First-principles data

Pd₄Te₃Se₂ (C2/m) / DFT (r2SCAN) / occupation n_4d per Pd atom: 9.1 / barycentre of the filled part of the Pd 4d band referenced to the Fermi energy: -3.14 eV / occupation n_5s per Te atom: 1.8 / barycentre of the filled part of the Te 5s band referenced to the Fermi energy: -11.70 eV / occupation n_5p per Te atom: 4.0 / barycentre of the filled part of the Te 5p band referenced to the Fermi energy: -3.55 eV
CdInF₅ (C2/c) / DFT (r2SCAN) / occupation n_2p per F atom: 5.7 / centre of gravity of the occupied F 2p states with respect to the top of the valence band: -1.67 eV
Ag₂CuSbTe₄ (I4̄2m) / r2SCAN+rVV10 / occupation n_5p per Sb atom: 2.8 / occupation n_5s per Te atom: 1.8 / barycentre of the filled part of the Te 5s band referenced to the Fermi energy: -11.53 eV / occupation n_5p per Te atom: 4.5 / barycentre of the filled part of the Te 5p band referenced to the Fermi energy: -3.00 eV
V₂Ru₂Ge (R3̄m) / DFT (r2SCAN) / occupation n_3d per V atom: 3.9 / barycentre of the filled part of the V 3d band referenced to the Fermi energy: -2.36 eV / occupation n_4d per Ru atom: 7.4 / barycentre of the filled part of the Ru 4d band referenced to the Fermi energy: -3.42 eV / occupation n_4s per Ge atom: 1.3 / barycentre of the filled part of the Ge 4s band referenced to the Fermi energy: -10.52 eV
ScHfPdPt (F4̄3m) / DFT (r2SCAN) / occupation n_5d per Pt atom: 8.9 / barycentre of the filled part of the Pt 5d band referenced to the Fermi energy: -4.20 eV
Y₂MgPt₄Zn₃ (P4̄m2) / DFT (r2SCAN) / occupation n_4d per Y atom: 2.1 / barycentre of the filled part of the Y 4d band referenced to the Fermi energy: -2.87 eV / occupation n_5d per Pt atom: 9.2 / barycentre of the filled part of the Pt 5d band referenced to the Fermi energy: -3.40 eV / occupation n_3d per Zn atom: 10 / barycentre of the filled part of the Zn 3d band referenced to the Fermi energy: -7.38 eV
RbAg₂PSe₃S (Cm) / r2SCAN+rVV10 / occupation n_4p per Rb atom: 6.0 / centre of gravity of the occupied Rb 4p states with respect to the top of the valence band: -10.94 eV / occupation n_4d per Ag atom: 9.9 / centre of gravity of the occupied Ag 4d states with respect to the top of the valence band: -3.78 eV / occupation n_3p per P atom: 2.9 / occupation n_4p per Se atom: 4.7
Ba₄GaAs₄ (P4₂/nmc) / r2SCAN+rVV10 / occupation n_5p per Ba atom: 6.0 / barycentre of the filled part of the Ba 5p band referenced to the Fermi energy: -12.91 eV / occupation n_4s per Ga atom: 1.1 / barycentre of the filled part of the Ga 4s band referenced to the Fermi energy: -6.63 eV / occupation n_4p per Ga atom: 2.1 / occupation n_4s per As atom: 1.7
Ba2TmCu3O6 (P4/mmm) / r2SCAN+U / occupation n_5p per Ba atom: 5.9 / centre of gravity of the occupied Ba 5p states with respect to the top of the valence band: -11.44 eV / occupation n_5d per Tm atom: 1.2 / centre of gravity of the occupied Tm 5d states with respect to the top of the valence band: -3.79 eV / occupation n_3d per Cu atom: 9.4 / centre of gravity of the occupied Cu 3d states with respect to the top of the valence band: -3.47 eV
Mg4TaPd15 (P4/mmm) / DFT (r2SCAN) / occupation n_5d per Ta atom: 3.6 / barycentre of the filled part of the Ta 5d band referenced to the Fermi energy: -3.38 eV / occupation n_4d per Pd atom: 9.4 / barycentre of the filled part of the Pd 4d band referenced to the Fermi energy: -2.70 eV
Sc₃RhGa₂AlSn₂ (Amm2) / DFT (r2SCAN) / occupation n_3d per Sc atom: 1.9 / barycentre of the filled part of the Sc 3d band referenced to the Fermi energy: -2.17 eV / occupation n_4d per Rh atom: 8.4 / barycentre of the filled part of the Rh 4d band referenced to the Fermi energy: -3.19 eV / occupation n_4s per Ga atom: 1.1 / barycentre of the filled part of the Ga 4s band referenced to the Fermi energy: -7.25 eV
Cs₂Y₂PuS₆ (C2/m) / r2SCAN+rVV10 / occupation n_3p per S atom: 4.8 / centre of gravity of the occupied S 3p states with respect to the top of the valence band: -1.73 eV
Mn₂TiSb (Fm3̄m) / DFT (r2SCAN) / occupation n_5p per Sb atom: 3.9 / barycentre of the filled part of the Sb 5p band referenced to the Fermi energy: -4.79 eV
A15 Mo₃Pt (Pm3̄n) / DFT (r2SCAN) / occupation n_4d per Mo atom: 5.2 / barycentre of the filled part of the Mo 4d band referenced to the Fermi energy: -2.70 eV / occupation n_5d per Pt atom: 8.7 / barycentre of the filled part of the Pt 5d band referenced to the Fermi energy: -4.42 eV
BaNi₂Sb₂ (P2₁/m) / DFT (r2SCAN) / occupation n_5p per Sb atom: 3.9 / barycentre of the filled part of the Sb 5p band referenced to the Fermi energy: -3.22 eV
In₄SnTe₅ (I4/mmm) / r2SCAN+rVV10 / occupation n_5s per In atom: 1.5 / barycentre of the filled part of the In 5s band referenced to the Fermi energy: -4.77 eV / occupation n_5p per In atom: 1.6 / occupation n_5s per Sn atom: 1.8 / barycentre of the filled part of the Sn 5s band referenced to the Fermi energy: -6.47 eV / occupation n_5p per Sn atom: 2.0